Q: What does r²SCAN+U give for Rh$_2$MoO$_6$ (P4$_2$/mnm, No. 136) (without spin polarization)?
A: The density is 6.85 g/cm³ and the states at Fermi level is 0.114 per eV per atom.

Task: estimate the r²SCAN+rVV10 with independent particles and HSE06's gap result for RaHfS$_3$ (I4/mcm, No. 140) (gap: HSE06, wavelength: 589, thickness: 500).
Answer: spread of the onset of absorption between polarisations 0.04 eV, absorption coefficient at 589 nm 3.18 per μm, limiting solar efficiency of a film 500 nm thick 20.3 % and electronic permittivity by independent particles 7.41

Task: estimate the r²SCAN, of the electrons alone result for CaV$_2$O$_6$ (C2/m, No. 12).
Answer: refractive index 1.934 and birefringence 0.247

Task: estimate the HSE06 hybrid DFT result for K$_2$PdTe$_2$ (Immm, No. 71).
Answer: calculated band gap 0.90 eV

Task: estimate the r²SCAN+rVV10 result for K$_2$Na$_6$Ni$_3$Ga$_4$ (C2/m, No. 12).
Answer: calculated band gap 0.00 eV

Q: What does r2SCAN meta-GGA give for PbSnS2 (Pmc21) (remark: without LO-TO splitting)?
A: The highest zone-center phonon frequency is 293 cm⁻¹.

Measurements on ThSiTe (tetragonal, P4/nmm) find a density of 7.97 g/cm³ (powder, directly measured).
Task: estimate the rev-vdW-DF2 result for ThSiTe (I4/mmm, No. 139).
Answer: density 8.12 g/cm³ and states at Fermi level 0.24 per eV per atom

Q: What does r²SCAN+rVV10, for the best-conducting or the mean polarisation give for YNiSi$_3$ (Cmmm, No. 65)?
A: The energy of the lowest plasmon for the best-conducting or the mean polarisation is 17.42 eV.